* Ag2HgSiSTe3 (space group Cm): PET-OMAD-S (machine-learned potential) average volume per atom 28.2 A^3/atom
* Pd2B (space group #58): r2SCAN+SOC calculated band gap 0.00 eV
* CsMgAgS2 (space group #67): PBEsol bulk modulus 23 GPa
* Ba2Tl2O5 (space group #46), -2.4% (001) biaxial strain: r2SCAN lattice parameter a 16.79 Å, unit-cell edge length b 6.133 Å, lattice constant c 6.231 Å, density ρ 7.903 g/cm³, ⟨d_NN⟩ 2.256 Å, shortest Ba–neighbor distance in the first coordination shell 2.627 Å